Relaxed structures from a DFT study of C on O's site next to P on Si's site in SiO2 (P3221)

They can include metastable forms and reference structures, such as a clean host or a free molecule. Learned potentials proposed many of the starting structures, and made any amorphous part.

A periodic cell (CO95PSi47, charge -1), relaxed in HSE06:
144
Lattice="-12.2981 4.2602 0 -2.4596 -12.7805 0 7.3788 4.2602 10.8321" pbc="T T T"
Si -6.086 -10.521 0.001
Si -8.543 -6.277 0.019
Si -1.18 -2.003 0.002
Si -8.564 2.244 0.02
O -4.631 -10.294 0.649
O -2.183 -5.977 0.644
O -9.539 -1.779 0.619
O -12.031 2.565 0.633
O -12.001 -6 0.655
O -7.088 -6.037 0.665
O -4.65 -1.791 0.653
O -7.122 2.473 0.698
O -2.162 -11.029 1.131
O -7.103 -2.561 1.142
O -2.19 -2.526 1.137
O -9.603 1.75 1.149
O -4.623 -6.765 1.16
O -9.552 -6.747 1.185
O -12.02 -2.405 1.172
O -4.635 1.763 1.157
Si -3.601 -10.759 1.798
Si -11.008 -6.499 1.826
Si -6.071 -6.524 1.816
Si -1.16 -6.376 1.833
Si -8.55 -2.278 1.795
Si -3.623 -2.258 1.808
Si -11.057 2.011 1.798
Si -6.079 1.99 1.828
O -11.541 -7.887 2.444
O 0.632 -3.623 2.363
O -6.586 -7.903 2.467
O -1.651 -7.747 2.522
O -9.096 -3.636 2.454
O -4.141 -3.62 2.487
O -6.548 0.603 2.488
O -1.649 0.666 2.498
O -3.491 -9.593 2.902
O -1.138 -5.174 2.911
O -8.436 -1.14 2.925
O -3.54 -1.099 2.924
O -10.945 -5.392 2.989
O -5.983 -5.41 2.977
O 1.356 -1.142 2.963
O -5.998 3.124 2.973
Si -7.529 -8.516 3.622
Si -2.585 -8.469 3.613
Si -5.057 -4.271 3.639
Si -10.034 -4.221 3.64
Si -7.52 -0.022 3.618
Si -2.614 0.019 3.618
Si -10.004 4.254 3.604
P -0.114 -4.192 3.691
O -1.114 -2.951 3.982
O -8.433 1.143 4.235
O -3.567 1.158 4.246
O -8.462 -7.374 4.262
O -3.572 -7.398 4.291
O -6.012 -3.156 4.295
O -10.961 -3.105 4.281
O 1.357 1.128 4.256
O -9.054 3.631 4.746
O -1.666 -9.145 4.75
O -9.06 -4.873 4.758
O -4.112 -4.893 4.788
O -6.614 -0.66 4.791
O -1.732 -0.607 4.807
O -4.144 3.646 4.789
C 0.731 -4.609 4.946
Si -1.154 -2.03 5.327
Si -3.598 -6.272 5.447
Si -8.539 -6.239 5.409
Si 1.278 -6.155 5.419
Si -6.077 -2.028 5.446
Si -8.546 2.248 5.397
Si -3.63 2.26 5.421
Si 1.3 2.259 5.405
O -9.49 -1.88 6.042
O 0.258 -1.729 6.033
O -7.09 2.5 6.048
O 2.757 2.475 6.045
O -2.148 -6.085 6.088
O -7.082 -5.995 6.051
O -4.607 -1.773 6.052
O -2.174 2.49 6.062
O -2.164 -2.603 6.459
O 0.367 -6.854 6.63
O -4.629 -6.748 6.593
O -7.032 -2.518 6.643
O 2.759 -2.48 6.568
O -4.634 1.762 6.58
O 0.291 1.781 6.569
O -7.075 6.04 6.576
Si -6.087 -6.498 7.214
Si -1.082 -6.537 7.218
Si -8.524 -2.291 7.227
Si -3.573 -2.299 7.174
Si 1.277 -2.27 7.16
Si -6.095 2.007 7.213
Si -1.157 2.021 7.224
Si 3.763 2.012 7.213
O -4.163 4.901 7.838
O -1.642 -7.891 7.915
O -8.998 -3.664 7.927
O -4.108 -3.658 7.857
O 0.802 -3.586 7.937
O -6.607 0.629 7.864
O 3.269 0.633 7.873
O -1.667 0.658 7.903
O -3.459 -1.175 8.329
O 1.356 -1.103 8.293
O -6.005 -5.389 8.383
O -1.058 -5.396 8.371
O 3.832 -5.409 8.379
O -6.022 3.132 8.366
O 3.816 3.14 8.362
O -1.088 3.155 8.363
Si 2.293 -8.515 9.027
Si -5.047 -4.263 9.019
Si -0.148 -4.256 9.035
Si -7.535 -0.01 9.019
Si -2.595 -0.015 9.033
Si 2.293 -0.007 8.987
Si -5.071 4.262 9.006
Si -0.141 4.269 9.038
O 1.367 1.137 9.645
O 1.361 -7.372 9.669
O -5.964 -3.111 9.662
O -1.112 -3.148 9.707
O 3.842 -3.134 9.686
O -3.571 1.078 9.708
O -5.989 5.395 9.68
O -1.091 5.392 9.692
O -4.103 3.616 10.117
O -4.132 -4.893 10.188
O 0.778 -4.875 10.208
O -6.586 -0.624 10.172
O -1.664 -0.636 10.192
O 3.197 -0.648 10.161
O 0.753 3.614 10.212
O 5.639 3.624 10.21
Si -6.064 -1.998 10.821
Si 3.753 -2.001 10.827
Si 1.282 2.227 10.829
Si -3.622 2.252 10.823

A periodic cell (CO95PSi47, charge +2, net moment 1 μB), relaxed in HSE06:
144
Lattice="-12.2981 4.2602 0 -2.4596 -12.7805 0 7.3788 4.2602 10.8321" pbc="T T T"
Si -13.355 -6.198 0.042
Si -8.534 2.235 0.008
Si -1.134 -2.092 0.053
O -4.596 -1.951 0.447
O -4.55 -10.229 0.6
O -2.131 -6.018 0.557
O -6.983 -5.942 0.621
O -9.483 -1.825 0.564
O -7.057 2.497 0.583
O -11.897 -6 0.668
O -11.985 2.357 0.742
O -7.036 -2.593 1.142
O -11.943 -2.492 1.084
O -2.091 -10.959 1.173
O -4.568 -6.727 1.192
O -9.447 -6.606 1.16
O -2.147 -2.532 1.223
O -9.478 1.758 1.233
O -4.568 2.025 1.173
Si -1.107 -6.508 1.672
Si -3.654 -2.248 1.716
Si -3.559 -10.709 1.785
Si -6.03 -6.464 1.82
Si -8.464 -2.192 1.757
Si -6.046 2.151 1.791
Si -10.89 -6.347 1.861
Si -10.905 2.061 1.872
O -6.594 -7.832 2.441
O -1.623 0.697 2.438
O -1.628 -7.738 2.534
O -4.135 -3.561 2.5
O -6.396 0.745 2.488
O -11.363 -7.699 2.605
O -8.994 -3.442 2.613
O -0.975 -5.196 2.704
O -3.668 -0.969 2.7
O -11.336 0.655 2.677
O -8.371 -0.945 2.765
O -3.502 -9.558 2.913
O -10.941 -5.102 2.92
O 1.467 -1.014 2.941
O -6.128 3.33 2.888
O -5.978 -5.36 2.987
Si -2.61 -0.037 3.472
Si -7.432 0.102 3.533
Si -7.582 -8.398 3.586
Si -2.617 -8.424 3.622
P 0.055 -4.467 3.555
Si -5.08 -4.198 3.632
Si -9.923 4.393 3.645
Si -10.066 -3.972 3.668
O -11.008 -2.613 4.102
O -8.394 1.259 4.114
O -8.431 -7.174 4.224
O -3.59 -7.314 4.261
O -6.055 -3.087 4.259
O -3.424 1.045 4.329
O 1.384 1.229 4.271
O -1.68 -1.027 4.382
C 0.969 -5.639 4.544
O -0.702 -3.565 4.539
O -4.248 3.588 4.687
O -1.688 -9.047 4.781
O -4.119 -4.798 4.786
O -6.657 -0.593 4.764
O -9.081 3.696 4.834
O -9.313 -4.694 4.9
Si -8.545 2.274 5.345
Si -3.699 -6.21 5.431
Si -8.656 -6.106 5.421
Si -1.186 -2.174 5.352
Si -6.15 -1.974 5.417
Si -3.667 2.252 5.374
Si 1.256 2.344 5.431
O -2.234 -6.04 6.113
O -7.232 -5.824 6.121
O -4.707 -1.754 6.096
O 0.161 -1.736 6.118
O -2.257 2.611 6.064
O 2.672 2.593 6.149
O -7.185 2.47 6.15
O 2.626 -2.676 6.316
Si 1.189 -5.448 6.404
O -2.27 -2.649 6.417
O -4.762 -6.66 6.548
O -7.182 -2.497 6.541
O -4.695 1.72 6.497
O 0.204 1.821 6.529
O -7.186 6.009 6.508
O 2.721 -5.72 6.609
O 0.216 -6.558 7.003
Si 1.276 -2.347 7.083
Si -6.208 -6.416 7.223
Si -3.67 -2.331 7.18
Si -6.103 1.955 7.229
Si -1.25 2.026 7.174
Si 3.693 1.973 7.231
Si -1.369 -6.504 7.378
O 0.707 -3.981 7.454
Si -8.465 -2.292 7.465
O -1.744 0.588 7.711
O -4.17 -3.706 7.843
O 3.126 0.556 7.78
O -4.255 4.952 7.805
O 3.218 -7.953 7.931
O -1.806 -7.927 7.922
O -6.603 0.567 7.883
O -6.095 -5.36 8.441
O 1.458 -1.428 8.369
O -3.457 -1.254 8.354
O -5.982 3.062 8.39
O -1.199 3.058 8.412
O -1.387 -5.326 8.506
O 3.858 3.006 8.461
O 4.099 -5.611 8.729
Si -2.578 -0.042 8.937
Si -0.222 -4.346 8.99
Si 2.274 -0.127 8.965
Si -5.061 4.232 8.998
Si 2.327 -8.629 9.103
Si -5.095 -4.255 9.05
Si -0.25 4.165 9.076
Si -7.403 -0.021 9.151
O -0.864 -3.033 9.607
O 1.257 0.95 9.595
O -3.529 1.073 9.601
O 3.841 -3.19 9.695
O -5.93 -3.036 9.69
O -6.003 5.296 9.749
O -1.144 5.315 9.749
O 1.394 -7.516 9.804
O 0.91 -4.974 9.909
O 3.247 -0.671 10.121
O -1.572 -0.587 10.078
O 0.746 3.494 10.142
O -4.04 3.609 10.087
O -4.176 -4.924 10.196
O 5.778 3.555 10.223
O -6.399 -0.476 10.324
Si 1.284 2.1 10.737
Si -3.55 2.22 10.728
Si 1.382 -6.258 10.805
Si 3.766 -2.026 10.807
Si -1.051 -1.916 10.806

A periodic cell (CO95PSi47, charge +3), relaxed in HSE06:
144
Lattice="-12.2981 4.2602 0 -2.4596 -12.7805 0 7.3788 4.2602 10.8321" pbc="T T T"
Si -13.408 -6.254 0.017
Si -8.544 2.223 0.016
O -4.592 -1.89 0.521
O -4.593 -10.239 0.59
O -2.15 -6.068 0.574
O -9.516 -1.798 0.613
O -12.005 2.498 0.631
O -7.088 2.485 0.639
O -11.937 -6.102 0.656
O -7.052 -5.978 0.667
O -9.465 -6.907 1.004
O -7.043 -2.547 1.146
O -2.14 -11.003 1.151
O -4.601 -6.755 1.179
O -11.964 -2.478 1.178
O -2.131 -2.518 1.174
O -9.548 1.739 1.199
O -4.598 1.89 1.15
Si -10.9 -6.695 1.7
Si -1.148 -6.52 1.725
Si -3.621 -2.277 1.747
Si -3.601 -10.73 1.769
Si -6.05 -6.505 1.825
Si -8.472 -2.187 1.757
Si -6.057 2.05 1.801
Si -10.988 2.088 1.781
O -11.427 -8.006 2.446
O -6.597 -7.88 2.45
O -6.487 0.64 2.444
O -1.69 0.685 2.419
O -4.11 -3.632 2.466
O 0.735 -3.577 2.494
O -8.997 -3.549 2.51
O -1.618 -7.778 2.571
O -1.146 -5.204 2.781
O -3.597 -1.088 2.838
O -3.517 -9.585 2.902
O -10.716 -5.542 2.879
O -8.417 -1.067 2.892
O -6.006 -5.383 2.983
O 1.357 -1.117 2.982
O -6.045 3.178 2.955
Si -9.604 -4.612 3.438
P -0.236 -4.212 3.474
Si -2.664 0.031 3.516
Si -7.532 -8.5 3.607
Si -2.621 -8.479 3.637
Si -5.062 -4.238 3.616
Si -7.458 0.038 3.57
Si -9.967 4.27 3.616
O 1.22 -6.246 4.087
O -8.45 -7.311 4.239
O -1.082 -3.211 4.243
O -6.014 -3.1 4.236
O -3.584 1.136 4.224
O -8.421 1.189 4.162
O 1.426 1.198 4.196
O -3.582 -7.363 4.28
C 0.81 -5.234 4.602
O -1.721 -0.684 4.639
O -1.697 -9.122 4.789
O -4.134 -4.854 4.786
O -6.617 -0.607 4.777
O -9.096 3.639 4.816
O -4.179 3.638 4.779
O -9.047 -4.872 4.869
Si -3.645 -6.242 5.432
Si -6.128 -2.002 5.41
Si -1.255 -1.994 5.386
Si -8.525 2.243 5.368
Si -3.655 2.243 5.397
Si 1.287 2.267 5.402
Si -8.525 -6.322 5.51
O -2.152 -6.018 6.046
O 0.209 -1.824 6.032
O -2.193 2.463 6.03
O -7.088 -6.04 6.129
O -4.708 -1.773 6.125
O -7.144 2.468 6.13
O 2.737 2.511 6.063
O 2.67 -2.653 6.403
O 2.742 -5.646 6.519
Si 1.216 -5.283 6.472
O -2.248 -2.556 6.493
O -7.199 -2.538 6.491
O -4.66 1.723 6.545
O 0.27 1.716 6.525
O -4.606 -6.719 6.629
O -7.126 5.962 6.593
O 0.265 -6.472 6.945
Si 1.291 -2.3 7.103
Si -3.673 -2.296 7.235
Si -6.086 1.959 7.243
Si -1.184 1.968 7.181
Si 3.704 1.952 7.225
Si -6.065 -6.533 7.283
Si -1.319 -6.47 7.342
Si -8.486 -2.274 7.392
O 0.758 -3.933 7.537
O 3.15 -7.927 7.829
O -1.685 0.578 7.831
O 3.139 0.551 7.798
O -1.741 -7.889 7.904
O -4.135 -3.691 7.882
O -6.601 0.574 7.89
O -4.115 4.849 7.883
O -1.122 3.082 8.347
O -6.034 -5.415 8.441
O 1.397 -1.349 8.366
O -3.507 -1.201 8.401
O 3.799 3.042 8.407
O -5.985 3.076 8.4
O -1.37 -5.299 8.476
O 4.083 -5.617 8.674
Si 2.27 -8.578 9.025
Si -0.226 -4.321 9
Si 2.276 -0.103 8.988
Si -2.609 -0.014 9.012
Si -5.06 4.229 9.032
Si -0.202 4.194 9.043
Si -5.079 -4.276 9.056
Si -7.415 -0.04 9.135
O -0.845 -2.948 9.481
O 1.295 0.99 9.637
O 1.351 -7.44 9.698
O 3.825 -3.22 9.693
O -5.978 -3.088 9.665
O -3.554 1.121 9.652
O -1.118 5.327 9.728
O -6.003 5.366 9.67
O 0.832 -4.927 10.011
O 3.24 -0.698 10.124
O 0.774 3.532 10.136
O -4.159 -4.913 10.222
O -1.675 -0.593 10.206
O -4.127 3.633 10.208
O 5.702 3.61 10.162
O -6.418 -0.524 10.308
Si 1.338 -6.269 10.799
Si 3.752 -2.057 10.806
Si -1.072 -1.967 10.764
Si -3.6 2.242 10.805
Si 1.309 2.154 10.762
Si 6.214 2.236 10.81

A periodic cell (CO95PSi47, charge +1, net moment 2 μB), relaxed in HSE06:
144
Lattice="-12.2981 4.2602 0 -2.4596 -12.7805 0 7.3788 4.2602 10.8321" pbc="T T T"
Si -8.559 2.289 0.002
Si -6.107 -10.537 0.062
Si -8.556 -6.185 0.081
Si -1.196 -2.078 0.053
O -2.22 -6.028 0.475
O -4.614 -1.804 0.546
O -12.021 -6.01 0.642
O -9.563 -1.776 0.605
O -7.106 2.502 0.648
O -4.657 -10.278 0.705
O -7.094 -5.962 0.708
O -12.042 2.387 0.727
O -12.043 -2.515 0.956
O -2.178 -11.02 1.14
O -4.644 -6.738 1.141
O -7.079 -2.504 1.122
O -2.189 -2.586 1.215
O -9.54 1.746 1.176
O -4.658 1.767 1.227
O -9.562 -6.622 1.262
Si -1.196 -6.548 1.575
Si -3.615 -10.777 1.824
Si -6.081 -6.515 1.833
Si -11.048 -6.448 1.845
Si -3.672 -2.267 1.762
Si -8.532 -2.248 1.755
Si -10.968 1.999 1.837
Si -6.121 2.047 1.842
O -1.706 -7.81 2.4
O -9.038 -3.626 2.426
O -4.21 -3.616 2.442
O -6.59 -7.908 2.452
O -11.526 -7.835 2.515
O -11.407 0.545 2.527
O -1.626 0.615 2.483
O -6.622 0.692 2.55
O -1.082 -5.258 2.627
O -3.638 -1.071 2.841
O -8.464 -1.127 2.911
O -6.097 3.226 2.943
O -3.512 -9.64 2.965
O -5.98 -5.446 3.034
O -11.062 -5.268 2.955
O 1.39 -1.157 2.993
P 0.028 -4.596 3.443
Si -10.091 -4.127 3.53
Si -7.543 -8.498 3.614
Si -2.591 -8.48 3.583
Si -5.071 -4.268 3.633
Si -2.546 -0.139 3.565
Si -7.553 -0.021 3.65
O -11.135 -2.824 3.731
Si -9.985 4.263 3.652
O -3.514 -7.361 4.273
O -8.387 -7.288 4.277
C 0.996 -5.86 4.25
O -6.032 -3.167 4.302
O -8.553 1.048 4.336
O 1.367 1.122 4.311
O -1.571 -1.137 4.398
O -0.663 -3.694 4.477
O -3.317 0.941 4.463
O -1.586 -9.094 4.679
O -4.043 -4.84 4.741
O -4.162 3.496 4.681
O -9.263 -4.77 4.765
O -6.637 -0.682 4.803
O -9.066 3.591 4.79
Si -1.051 -2.303 5.346
Si -3.61 -6.234 5.425
Si -8.589 -6.127 5.387
Si -6.048 -2.036 5.448
Si -3.584 2.198 5.439
Si 1.327 2.319 5.396
Si -8.56 2.215 5.455
Si 1.393 -5.598 6.034
O 0.318 -1.867 6.037
O -4.556 -1.793 6.011
O -7.084 2.444 6.042
O -2.16 -6.036 6.107
O -7.153 -5.803 6.053
O -2.191 2.602 6.135
O 2.77 2.571 6.052
O -9.413 -1.936 6.165
O -2.145 -2.718 6.436
O -4.703 -6.671 6.523
O -7.091 6.082 6.549
O -4.628 1.714 6.568
O 0.3 1.896 6.554
O -6.952 -2.545 6.687
O 2.759 -2.512 6.657
O 0.342 -6.566 6.826
Si -6.151 -6.399 7.178
Si -3.55 -2.332 7.152
Si -6.075 1.98 7.211
Si -1.139 2.074 7.234
Si 3.762 2.054 7.214
Si -1.191 -6.443 7.331
Si 1.29 -2.26 7.269
Si -8.4 -2.362 7.35
O -1.576 0.638 7.818
O 3.232 0.665 7.834
O -4.246 4.99 7.77
O -1.663 -7.856 7.928
O -4.113 -3.655 7.87
O -6.604 0.624 7.898
O -8.925 -3.716 8.026
O 0.735 -3.578 8.012
O -3.362 -1.191 8.27
O 1.299 -1.05 8.318
O -6.005 3.133 8.335
O -6.03 -5.349 8.395
O -1.079 3.147 8.433
O 3.843 3.145 8.398
O 3.882 -5.454 8.457
O -1.224 -5.299 8.469
Si -5.082 -4.218 9.031
Si -2.521 -0.006 8.952
Si 2.256 0.067 8.968
Si -5.078 4.289 8.957
Si 2.326 -8.547 9.113
Si -0.227 -4.227 9.144
Si -7.545 0.016 9.053
Si -0.162 4.304 9.066
O -3.502 1.133 9.536
O 3.729 -3.132 9.612
O -6.002 -3.038 9.632
O 1.316 1.219 9.58
O 1.39 -7.394 9.735
O -6.022 5.36 9.701
O -1.122 5.45 9.661
O -1.142 -3.094 9.806
O 3.14 -0.605 10.139
O -4.069 3.653 10.052
O 0.726 -4.91 10.242
O -4.202 -4.848 10.234
O -1.652 -0.569 10.189
O 0.754 3.703 10.247
O -6.617 -0.546 10.253
O 5.654 3.579 10.304
Si -3.589 2.254 10.686
Si -6.097 -1.962 10.829
Si 3.662 -1.993 10.75
Si 1.282 2.283 10.788

A periodic cell (CO95PSi47, charge +2, net moment 1 μB), relaxed in HSE06:
144
Lattice="-12.2981 4.2602 0 -2.4596 -12.7805 0 7.3788 4.2602 10.8321" pbc="T T T"
Si -13.447 -6.253 0.004
Si -10.985 -1.975 0.001
Si -1.208 -2.026 0.022
O -4.638 -10.268 0.625
O -7.077 -6.025 0.619
O -2.187 -6.005 0.618
O -4.589 -1.78 0.602
O -11.994 -6.037 0.657
O -9.541 -1.73 0.659
O -12.046 2.487 0.677
O -7.109 2.488 0.683
O -2.172 -11.029 1.138
O -9.527 -6.803 1.12
O -9.571 1.709 1.134
O -4.638 1.74 1.126
O -4.625 -6.745 1.167
O -2.152 -2.563 1.218
O -11.989 -2.412 1.211
O -7.06 -2.422 1.152
Si -1.183 -6.512 1.739
Si -3.623 -10.754 1.777
Si -10.969 -6.56 1.78
Si -6.093 -6.523 1.796
Si -3.635 -2.269 1.802
Si -8.515 -2.238 1.796
Si -6.073 1.98 1.813
Si -10.971 2.096 1.774
O -11.493 -7.932 2.44
O -6.602 -7.905 2.437
O -9.015 -3.642 2.411
O -1.689 0.66 2.448
O -4.163 -3.638 2.458
O 0.725 -3.593 2.519
O -6.591 0.597 2.465
O -1.65 -7.783 2.557
O -3.522 -9.61 2.909
O -10.868 -5.44 2.941
O -1.151 -5.229 2.882
O -3.546 -1.135 2.945
O -6.048 -5.396 2.951
O -8.495 -1.144 2.993
O 1.396 -1.142 2.99
O -5.982 3.088 2.977
P -0.309 -4.136 3.482
Si -7.514 -8.539 3.607
Si -2.63 -8.501 3.638
Si -9.898 -4.331 3.558
Si -5.121 -4.258 3.599
Si -7.523 -0.013 3.627
Si -2.631 0.023 3.581
Si -9.95 4.274 3.629
O -10.849 -3.187 4.248
O -6.041 -3.107 4.243
O -1.161 -3.143 4.223
O -8.461 -7.413 4.26
O -3.585 -7.382 4.281
O -8.488 1.119 4.258
O -3.56 1.121 4.281
O 1.405 1.15 4.254
O -8.99 -4.904 4.747
C 0.806 -4.867 4.677
O -1.651 -0.631 4.709
O -1.694 -9.141 4.779
O -4.189 -4.877 4.763
O -6.624 -0.635 4.812
O -9.036 3.63 4.784
O -4.109 3.636 4.764
Si -8.513 -6.295 5.416
Si -3.674 -6.248 5.419
Si -6.054 -2.011 5.423
Si -8.509 2.249 5.419
Si -3.605 2.262 5.426
Si 1.308 2.264 5.419
Si 1.474 -6.439 5.466
Si -1.171 -1.941 5.451
O -2.197 -5.952 6.015
O 0.331 -1.857 5.973
O -4.58 -1.776 6.029
O -2.137 2.49 6.042
O -7.066 -6.045 6.066
O -9.441 -1.868 6.138
O -7.058 2.471 6.059
O 2.76 2.539 6.057
O 0.232 -6.562 6.448
O -4.613 -6.745 6.622
O -6.983 -2.542 6.635
O -2.151 -2.499 6.571
O 2.771 -2.521 6.567
O 0.31 1.736 6.57
O -4.595 1.778 6.603
O -7.084 6.029 6.567
Si -6.079 -6.513 7.248
Si -1.23 -6.446 7.197
Si -3.619 -2.253 7.231
Si 1.323 -2.268 7.205
Si -6.056 2 7.234
Si -1.142 2.007 7.214
Si 3.762 2.014 7.211
Si -8.409 -2.33 7.324
O -1.654 -7.858 7.813
O 0.789 -3.654 7.826
O 3.225 0.64 7.85
O -8.969 -3.697 7.942
O -4.109 -3.637 7.884
O -6.572 0.621 7.888
O -1.679 0.644 7.881
O -4.134 4.892 7.897
O 1.341 -1.116 8.32
O -6.017 -5.377 8.391
O -1.109 -5.356 8.358
O 3.901 -5.435 8.431
O -3.538 -1.12 8.368
O -6.01 3.125 8.391
O -1.051 3.145 8.353
O 3.837 3.139 8.366
Si -5.069 -4.248 9.032
Si -0.151 -4.235 9.013
Si -2.615 0.019 9.037
Si 2.282 0.013 8.996
Si -5.083 4.267 9.034
Si -0.112 4.279 8.992
Si 2.308 -8.532 9.059
Si -7.493 0.006 9.055
O 1.38 -7.346 9.624
O -1.074 -3.07 9.611
O -1.048 5.413 9.649
O -5.996 -3.089 9.655
O 3.826 -3.135 9.67
O -3.561 1.148 9.7
O 1.347 1.139 9.66
O -6.027 5.402 9.684
O 3.206 -0.635 10.148
O 0.845 3.665 10.132
O -4.17 -4.891 10.213
O 0.757 -4.872 10.174
O -6.563 -0.581 10.237
O -1.693 -0.603 10.203
O -4.157 3.662 10.215
O 5.624 3.621 10.272
Si 1.288 -6.253 10.812
Si -1.153 -1.991 10.809
Si 3.719 -2.003 10.807
Si 1.322 2.28 10.799
Si -1.153 6.509 10.822

A periodic cell (CO95PSi47, net moment 1 μB), relaxed in HSE06:
144
Lattice="-12.2981 4.2602 0 -2.4596 -12.7805 0 7.3788 4.2602 10.8321" pbc="T T T"
Si -8.537 -6.269 0.006
Si -1.182 -2.005 0
Si -8.552 2.244 0.012
O -4.627 -10.278 0.635
O -2.182 -5.999 0.626
O -9.534 -1.763 0.636
O -4.626 -1.791 0.623
O -12.03 2.549 0.641
O -11.998 -6.005 0.655
O -7.085 -6.03 0.655
O -7.114 2.474 0.688
O -2.161 -11.024 1.134
O -7.084 -2.518 1.147
O -4.629 1.761 1.139
O -9.546 -6.775 1.158
O -4.623 -6.762 1.158
O -2.17 -2.536 1.155
O -12.005 -2.404 1.186
O -9.589 1.743 1.151
Si -3.606 -10.75 1.787
Si -10.995 -6.521 1.809
Si -6.075 -6.525 1.81
Si -1.167 -6.414 1.8
Si -8.534 -2.267 1.799
Si -3.623 -2.265 1.792
Si -11.028 2.046 1.788
Si -6.071 1.985 1.817
O -11.534 -7.903 2.437
O -9.066 -3.638 2.445
O 0.661 -3.605 2.398
O -6.589 -7.905 2.456
O -1.645 -7.751 2.541
O -4.142 -3.629 2.466
O -6.553 0.597 2.472
O -1.664 0.671 2.474
O -3.498 -9.592 2.902
O -1.147 -5.175 2.877
O -8.45 -1.14 2.949
O -3.54 -1.113 2.918
O -10.911 -5.416 2.975
O -5.992 -5.41 2.971
O 1.361 -1.142 2.977
O -5.989 3.108 2.971
Si -7.52 -8.529 3.616
Si -2.595 -8.477 3.624
Si -9.984 -4.263 3.619
Si -5.066 -4.267 3.621
P -0.156 -4.189 3.601
Si -7.51 -0.018 3.617
Si -2.617 0.016 3.594
Si -9.989 4.261 3.613
O -1.142 -3.075 4.105
O -8.435 1.14 4.24
O -8.458 -7.398 4.266
O -3.568 -7.391 4.296
O -10.923 -3.149 4.279
O -6.009 -3.14 4.273
O -3.562 1.133 4.26
O 1.37 1.133 4.259
O -1.693 -0.631 4.749
O -1.673 -9.146 4.761
O -9.024 -4.892 4.752
O -4.118 -4.881 4.775
C 0.838 -4.664 4.814
O -6.606 -0.651 4.793
O -9.046 3.631 4.755
O -4.123 3.634 4.774
Si -8.522 -6.265 5.413
Si -3.605 -6.254 5.439
Si 1.333 -6.249 5.425
Si -6.063 -2.023 5.435
Si -1.159 -2.01 5.37
Si -8.527 2.251 5.403
Si -3.617 2.252 5.42
Si 1.305 2.259 5.413
O -4.594 -1.773 6.046
O 0.288 -1.773 6.01
O 2.763 2.492 6.047
O -7.065 -6.022 6.053
O -2.136 -6.027 6.053
O -9.474 -1.886 6.056
O -7.074 2.499 6.052
O -2.156 2.481 6.052
O -2.155 -2.558 6.509
O 0.33 -6.772 6.602
O -4.602 -6.73 6.611
O -7.015 -2.528 6.631
O 2.771 -2.49 6.568
O -4.617 1.764 6.586
O 0.302 1.768 6.576
O -7.071 6.034 6.576
Si -6.07 -6.503 7.225
Si -1.127 -6.516 7.221
Si -8.49 -2.306 7.243
Si -3.589 -2.281 7.2
Si 1.298 -2.271 7.172
Si -6.078 2.007 7.219
Si -1.152 2.009 7.222
Si 3.767 2.011 7.212
O -1.671 -7.884 7.876
O -8.987 -3.676 7.923
O -4.106 -3.652 7.867
O 0.785 -3.62 7.875
O -6.595 0.63 7.868
O -1.671 0.643 7.892
O 3.254 0.633 7.864
O -4.132 4.893 7.857
O 1.355 -1.119 8.307
O -6.009 -5.386 8.386
O -1.082 -5.389 8.377
O 3.854 -5.417 8.379
O -3.492 -1.157 8.352
O -6.006 3.133 8.373
O -1.088 3.141 8.366
O 3.825 3.139 8.362
Si 2.301 -8.518 9.031
Si -5.053 -4.259 9.024
Si -0.148 -4.25 9.022
Si -7.524 -0.007 9.021
Si -2.601 -0.005 9.037
Si 2.291 -0.005 8.989
Si -5.061 4.266 9.012
Si -0.144 4.265 9.025
O 1.371 -7.36 9.649
O 1.357 1.129 9.647
O -5.971 -3.105 9.663
O -1.091 -3.118 9.671
O 3.83 -3.139 9.673
O -3.563 1.106 9.705
O -5.988 5.405 9.671
O -1.087 5.389 9.687
O -4.14 -4.894 10.195
O 0.78 -4.869 10.187
O -6.582 -0.613 10.185
O -1.673 -0.624 10.199
O 3.205 -0.646 10.155
O -4.114 3.636 10.154
O 0.781 3.626 10.181
O 5.638 3.628 10.224
Si 1.298 -6.253 10.819
Si -6.063 -1.994 10.824
Si 3.742 -2.008 10.815
Si 1.295 2.239 10.815
Si -3.612 2.265 10.828
